First-principles data

[harmonic transition-state theory on r2SCAN+rVV10//rev-vdW-DF2] SiH₃Br* → SiH₂Br* + H* step on ZrSi₂(021) with Si termination and axes c < a < b (remark: the same calculation in rev-vdW-DF2 missed its lab check on barriers): base-10 logarithm of the forward reaction rate constant in s⁻¹ at 200 °C = 10.7, base-10 logarithm of the forward reaction rate constant in s⁻¹ at 300 °C = 11.0, base-10 logarithm of the forward reaction rate constant in s⁻¹ at 400 °C = 11.2, log10 kb (s⁻¹ per site, unit coverages) at 300 °C = -1.0, log10 of the reaction probability per incident gas molecule at 300 °C = -0.8
[r2SCAN + T-matrix and Boltzmann transport] cubic boron nitride, Zr substituting for B, uncharged, spin magnetic moment 1 μB (remark: this method missed its lab check; leaves out scattering by the defect's spin or reorientation; the force constants are rough): number density of defects degrading the 300 K lattice thermal conductivity by 10% = 2.1e+18 cm^-3, number density of defects degrading the 300 K lattice thermal conductivity by 50% = 3.5e+19 cm^-3